Simulation summary

Calculations on HfTa2TiO8 [P2/m] (at 2.5 GPa) with HSE06 yield a magnetic moment per atom of 0.17 μ_B/atom.
Calculations on Sn$_{2}$VTe$_{4}$ [#2] with PBEsol yield a magnetic moment per atom of 0.00 μ_B/atom.
With HSE06, we obtain for Fe$_{2}$InSe$_{2}$ [#139] a magnetic moment per atom of 1.37 μ_B/atom.
With PBEsol, we obtain for alpha-NiMoO$_{4}$ [#12] (ε$_{biax}$ = +2.4% in the (100) plane) a magnetic moment per atom of 0.33 μ_B/atom.
Calculations on rhombohedral AlCoF6 [R-3, no. 148] with PBEsol yield a magnetic moment per atom of 0.50 μ_B/atom.
With vdW-DF-cx, we obtain for Mn$_{2}$RhSe$_{4}$ [#12] (++− spin pattern) a magnetic moment per atom of 0.25 μ_B/atom.
Calculations on MnAgIn2Te4 [I-42m] with HSE06 yield a magnetic moment per atom of 0.57 μ_B/atom.
Calculations on Fe7Re6 [R-3m] with mBEEF yield a magnetic moment per atom of 0.68 μ_B/atom.
With r2SCAN, we obtain for ZnNi5 [R32] a magnetic moment per atom of 0.46 μ_B/atom.
With PBEsol, we obtain for La2YMn4Sn4 [Immm, no. 71] (at 6 GPa) (remark: not the ground state) a magnetic moment per atom of 1.05 μ_B/atom.
With HSE06, we obtain for Bi$_{2}$RuFeO$_{6}$ [#123] (at a pressure of 10 GPa) a magnetic moment per atom of 0.62 μ_B/atom.
Calculations on Fe$_{2}$CoPt$_{2}$Ni$_{3}$ [#47] with LDA yield a magnetic moment per atom of 1.26 μ_B/atom.
With HSE06, we obtain for TaNbVO$_{6}$ [#8] (parallel spin configuration) a magnetic moment per atom of 0.33 μ_B/atom.
Calculations on U$_{2}$N$_{2}$Te [#139] with r2SCAN yield a magnetic moment per atom of 0.80 μ_B/atom.
With TM, we obtain for Ba$_{2}$FePbO$_{6}$ [#225] (at a pressure of 9 GPa) (remark: not the ground state) a magnetic moment per atom of 0.35 μ_B/atom.
With r2SCANh, we obtain for Sc2MnTiO6 [R3] a magnetic moment per atom of 0.50 μ_B/atom.